Simulation summary

When the titanium-silicon pair (Ti(Hf)–Si(Hf)) in monoclinic HfO2 (charge +1, spin 1/2, about C1 symmetry, nucleus: Hf with 7 O at 2.05 to 2.23 Å, 3.71 Å from the atom with the most spin) is calculated with r2SCAN on HSE06 geometries (remark: a lower, rearranged state exists; the isotropic part lacks core polarization), the isotropic hyperfine coupling constant of ¹⁷⁷Hf is -9.22 MHz and the dipolar ¹⁷⁷Hf hyperfine coupling constant T (A∥ = a_iso + 2T) is 0.31 MHz.

We ran r2SCAN on HSE06 geometries on the lanthanum-carbon pair (La(Hf)–C(O)) in HfZrO4 (Pc) (polar orthorhombic phase, Hf and Zr in alternate (001) planes, charge 0, spin 1/2, on the O site with 2 Hf and 2 Zr at a mean 2.19 Å, about C1 symmetry, nucleus: Hf with 6 O at 2.00 to 2.30 Å and 1 C at 2.17 Å, 2.17 Å from the atom with the most spin) (remark: this charge is never the stable one; the isotropic part lacks core polarization) and found that its isotropic hyperfine coupling constant of ¹⁷⁷Hf is 0.16 MHz and its dipolar ¹⁷⁷Hf hyperfine coupling constant T (A∥ = a_iso + 2T) is 1.97 MHz.